Simulation summary

r²SCAN ΔSCF on r²SCAN+rVV10 geometries predicts that an O atom (bonded to C, and to Si of the surface) of intact adsorbed HCOOH on SiO2 (amorphous, dried, strained and exposed Si, free OH: 1.4/nm²) (at a coverage of 0.69/nm²) (remark: its lab check passed, but had no case like this; one small patch, and a learned potential made the glass; the surface is metastable, as it has a lower form; at best metastable, as a reacted form is lower; less sure, as electrons probably drifted into a level that the hole pulls down) has an O 1s BE (vs. E_vac of the adsorbate-free surface, one-point calibration to experiment) of 540.96 eV, an O 1s core-level shift with respect to the substrate line of 2.79 eV and a final-state relaxation term in BE(O 1s) − BE(substrate O 1s) of 0.07 eV.